## TiAl₃ (titanium trialuminide) (I4/mmm, #139), Hf_Ti (site 1 of 2), Hf doping level: 12.5%
DFT (r2SCAN) results
mean density of states in a window of roughly ±0.4 eV centred on EF: 0.349 states/eV per atom